Zr-site Na (Na<sub>Zr</sub>) (site 1 of 2) in orthorhombic TiZr<sub>3</sub>Hf<sub>4</sub> (Pmn2<sub>1</sub>) (1/12 substitution) was studied in r²SCAN+SOC (remark: doubtful: it includes the strain energy of another functional's geometry), where its substitution energy equals 2.04 eV.
Zr-site Bi (Bi<sub>Zr</sub>) in trigonal Ti<sub>2</sub>ZrN<sub>3</sub> (P-3m1) (1/8 substitution) was studied in r2SCAN, where its substitution energy equals 8.33 eV.